At the DFT (r2SCAN) level, Sr7In3O2 (Cmmm) (remark: the magnetic order is undecided) shows a maximum local magnetic moment of 0.10 Bohr magnetons, a saturation magnetization of 0.01 T and a magnitude of the spin polarisation P at the Fermi energy of 12 %. At the DFT (r2SCAN) level, ZnMnO2 (Pna21) shows a maximum local magnetic moment of 3.93 Bohr magnetons, a saturation magnetization of 0.00 T and an energy of the lowest non-ferromagnetic order relative to the ferromagnetic state of -121 meV per magnetic atom. At the DFT (r2SCAN) level, orthorhombic Mn4Zn5O9 (Cmc21, orthorhombic) shows a maximum local magnetic moment of 3.91 Bohr magnetons, a saturation magnetization of 0.00 T and an energy of the lowest non-ferromagnetic order relative to the ferromagnetic state of -175 meV per magnetic atom. According to DFT (r2SCAN), orthorhombic NiCo3 (Pmma, orthorhombic) has a maximum local magnetic moment of 1.94 Bohr magnetons, a saturation magnetization of 1.66 T, a magnitude of the spin polarisation P at the Fermi energy of 57 % and an energy of the lowest non-ferromagnetic order relative to the ferromagnetic state of 112 meV per magnetic atom. At the DFT (r2SCAN) level, Mn3Ni4Al (Im-3m) shows a maximum local magnetic moment of 3.76 Bohr magnetons, a saturation magnetization of 1.76 T, a magnitude of the spin polarisation P at the Fermi energy of 47 % and an energy of the lowest non-ferromagnetic order relative to the ferromagnetic state of 64 meV per magnetic atom. According to DFT (r2SCAN), cubic SnTi3N (Pm-3m, cubic) has a maximum local magnetic moment of 0.58 Bohr magnetons, a saturation magnetization of 0.45 T, a magnitude of the spin polarisation P at the Fermi energy of 30 % and an energy of the lowest non-ferromagnetic order relative to the ferromagnetic state of 14 meV per magnetic atom. According to DFT (r2SCAN), tetragonal Bi3Sc6Sr (P4mm, tetragonal) (remark: the magnetic order is undecided) has a maximum local magnetic moment of 0.59 Bohr magnetons, a saturation magnetization of 0.00 T, a magnitude of the spin polarisation P at the Fermi energy of 0.00 % and an energy of the lowest non-ferromagnetic order relative to the ferromagnetic state of -4 meV per magnetic atom. At the DFT (r2SCAN) level, tetragonal CoHf8Si3 (P422, tetragonal) shows a maximum local magnetic moment of 1.20 Bohr magnetons, a saturation magnetization of 0.00 T, a magnitude of the spin polarisation P at the Fermi energy of 0.00 % and an energy of the lowest non-ferromagnetic order relative to the ferromagnetic state of -44 meV per magnetic atom. At the DFT (r2SCAN) level, orthorhombic AlNiTa (Cmcm, orthorhombic) shows a maximum local magnetic moment of 0.25 Bohr magnetons, a saturation magnetization of 0.16 T, a magnitude of the spin polarisation P at the Fermi energy of 1 % and an energy of the lowest non-ferromagnetic order relative to the ferromagnetic state of 5.8 meV per magnetic atom. According to DFT (r2SCAN), hexagonal FeTi2Sb2 (P-6m2, hexagonal) (remark: the magnetic order is undecided) has a maximum local magnetic moment of 2.07 Bohr magnetons, a saturation magnetization of 0.00 T, a magnitude of the spin polarisation P at the Fermi energy of 0.00 % and an energy of the lowest non-ferromagnetic order relative to the ferromagnetic state of -4 meV per magnetic atom. According to r²SCAN+U, tetragonal FeBiO3 (P4mm, tetragonal) has a maximum local magnetic moment of 3.73 Bohr magnetons, a saturation magnetization of 0.00 T and an energy of the lowest non-ferromagnetic order relative to the ferromagnetic state of -139 meV per magnetic atom. In the lab, FeBiO3 (R3c) shows an ordered moment of 3.8 μB (for Fe, approximate). In the lab, FeBiO3 (rhombohedral perovskite) shows a saturation magnetisation of 0.00616 T (weak ferromagnetism of antiferromagnet, polycrystalline film on glass). According to DFT (r2SCAN), tetragonal AlCo4Fe5 (P4/nmm, tetragonal) has a maximum local magnetic moment of 2.98 Bohr magnetons, a saturation magnetization of 2.05 T, a magnitude of the spin polarisation P at the Fermi energy of 14 % and an energy of the lowest non-ferromagnetic order relative to the ferromagnetic state of 92 meV per magnetic atom.